LiC12 (P6/mmm), sheet, 2 layers by PBE+D3(BJ) -> cleaving energy 0.35 J/m2
zinc-blende SiGe by WC -> cell volume per atom 21.4 Å3/atom
orthorhombic MoWNbSi6 (Fmm2), neutral V_Si center (next to 1 Mo, 3 Nb, 5 Si and 1 W), 27-atom simulation cell by GGA-PBEsol (remark: doubtful: the average over energy may be far from the value at the Fermi level itself, and can even change the other way) -> density of states N(E) averaged over approximately E_F ± 0.4 eV 0.384 states/eV per atom
Sb2S3 (Pnma), sheet, 1 layer by SevenNet-l3i5+D3(BJ) (machine-learned potential) -> cleaving energy 0.56 J/m2